Calculated properties

[HISS+SOC] W2Mo8AlNi (P-1): calculated VBM–CBM gap = 0.00 eV
[DFT-HSE06] Cs4Mg2Cd2Sb3As (#42), at p = 0.5 GPa: calculated VBM–CBM gap = 0.87 eV